Simulation summary

| Crystal | Space group | System | Method | Remark | Result |
|---|---|---|---|---|---|
| a single Ir adatom at a B step (with a triangular microfacet), with Ni in every second site of its edge, of Ir(111) | - | - | RPBE | the same calculation in r2SCAN+rVV10 missed its lab check on barriers; the adatom is metastable, as it's lower once it enters or rearranges the surface; the added element's arrangement is assumed | Schwoebel barrier for exchange at the step edge (descent saddle less terrace saddle) -0.189 eV |
| bromellite (beryllium oxide) | - | B replacing Be (B(Be)), net spin 0 μB at charge -3 and 1 μB at charge -4, in a metastable form at charge -4 | DD-r2SCAN | the same atoms are lower as another defect; an unsure charge correction | ΔQ (-3/-4) 2.72 amu^½ Å; largest atom displacement on changing charge state, -3/-4 0.67 Å |
| the aqueous equilibrium [Sr(C3H3O4)(H2O)6]⁺ + H2O ⇌ [Sr(C3H2O4)(H2O)7] + H⁺ | - | ligand, in any protonation state: malonate | ωB97M-V/SMD//B3LYP-D4 with 12 explicit outer waters | this method missed its lab check; the method's mean absolute error on like measurements is 1.6 log units | acid dissociation exponent at 25 °C 2.9; Δ_rG° at 25 °C 16.6 kJ mol⁻¹ |
| monoclinic hafnium oxide | - | vacancy–N complex (Vac(O)–N(O)), on the O site with 3 Hf neighbours at a mean 2.08 Å and the O site with 3 Hf neighbours at a mean 2.08 Å, net spin 0 μB at charge +3 and 1 μB at charge +2, in a metastable form at charge +3 | r2SCAN meta-GGA | one charge is never the lowest (negative U); such values missed their lab check | reorganization energy in charge state +2, from the optimized geometry of charge state +3 3.64 eV |
| H-passivated Si(110) (initially one H per top-layer Si) with HCl added at a coverage of 4.8 nm⁻² | - | recoil ejection of Cl from the surface, kick along the outward normal to the Cl atom, which has 1 Cl-Si bond to the surface and is outermost, 1.25 nm² cell at 0 K, one trajectory after a recoil of 4.766 eV, the departing fragment being the kicked atoms with any ligands that hung on them, less any that have broken away | r2SCAN molecular dynamics | - | greatest force pulling the departing fragment back 2.81 eV/Å; Δz of the departing fragment at the maximum restoring force 2.00 Å |
| second transition state in the aqueous cleavage of the Sn-O bond of Sn(OH)3-OIn(OH)2(H2O) (a cluster model of an oxide of In, Ga, Zn or Sn, such as IGZO or ITO) by HCl | - | 3 further explicit waters, etchant at 1 mol/L, its parts already together, a path on which the metal first binds the new group; at this point: Sn-O breaks | B3LYP-D4/C-PCM | - | imaginary frequency magnitude 86 cm⁻¹ |
| homogeneous gas-phase protolytic reaction between TiClI3 and HCl producing TiCl2I2 and HI | - | - | ωB97X-D3(BJ) | - | reaction entropy change ΔS at 298 K and a pressure of 1 bar 9.1 J/(mol K); vibrational zero-point term in Δ_rH -2.0 kJ mol⁻¹ |
| wurtzite aluminum nitride | P63mc | Hf–Be complex (Hf(Al)–Be(Al)), charge -1, spin 1/2, about C1 symmetry, nucleus: Al with 4 N at 1.87 to 1.90 Å, 5.41 Å from the atom with the most spin | PBEsol on HSE06 geometries | - | ²⁷Al quadrupolar coupling constant 1.96 MHz; Voronoi spin population of the atom 0.008 electrons |
| the reactant complex of the gas-phase protolysis Ta(OH)Cl4 + H2O → Ta(OH)2Cl3 + HCl | - | singlet | PW6B95-D3(BJ)//ωB97X-D3(BJ) | not checked against measurements | 298 K enthalpy referenced to the isolated reactants -72.3 kJ mol⁻¹ |
| ZrSSe (Se/Zr/S, bottom to top) atop monolayer HfSe2, AbC BaC stacking | - | sites lettered from the bottom, anions in capitals, strained to a common lattice | rev-vdW-DF2 | not checked against measurements | ΔV (top vacuum − bottom vacuum) -83.1 mV; rigid-layer shear mode frequency 13.9 cm⁻¹; LB mode frequency (rigid-layer approximation) 31.5 cm⁻¹ |
| m-zirconia | - | Se replacing O (Se(O)), on the O site with 3 Zr neighbours at a mean 2.09 Å, net spin 0 μB at charge +2 and 1 μB at charge +1, in a metastable form at charge +2 | DD-r2SCAN | it has rearranged away from the named sites; one charge is never the lowest (negative U); the host also self-traps holes; such barriers missed their lab check, and real ones can be far lower | classical hole-capture energy barrier from the crossing of the configuration-coordinate curves, initial charge +1 0.19 eV; Marcus barrier for hole capture in charge state +1 0.11 eV |
| oxidative attack of H2O2 on the Ga–P bond of the Ga(OH)2(H2O)–PH2 cluster model of GaP in water | - | 4 further explicit waters, etchant at 1 mol/L, multistep oxidation | PBE0-D3(BJ)/SMD//B3LYP-D4 | this method missed its lab check; includes the metal's uptake of water; the metal may hold too few waters | Gibbs free energy of the product complex relative to the separated reactants at 25 °C -339.0 kJ mol⁻¹ |